First-principles data

ligand-exchange pathway from VCl4 + SiH2I2 to VCl3I + SiH2ClI in the gas phase by ωB97X-D3(BJ) => r_V–I (new bond in product 1) 2.46 Å, Mayer bond order of the first product's new vanadium–iodine bond 1.32, V Hirshfeld charge (first product) 0.28 e, interatomic distance R(Si-Cl) of the newly created bond in the second product 2.04 Å, Mayer bond order between the newly bonded Si and Cl atoms in the second product 1.18, Hirshfeld charge on Si in the second product 0.30 e